Computed values

We ran r²SCAN+rVV10 on the reaction O-H* + Sn(tBu)(NMe2)3 → O-Sn(tBu)(NMe2)2* + HNMe2 (first ligand exchange) on α-cristobalite SiO2(101) with 4.9 Q3 silanols (single Si-OH) per nm² (1.63 nm² surface cell) and found that its d(Sn-O) of the new bond, product is 1.96 Å.
When the reaction O-H* + SnCl4 → O-SnCl3* + HCl on amorphous HfO2 with 6.7 OH per nm² (1.19 nm² cell) is calculated with r²SCAN+rVV10 (remark: one patch of a glass that a learned potential made), the d(Sn–O) of the new bond in the product is 1.92 Å.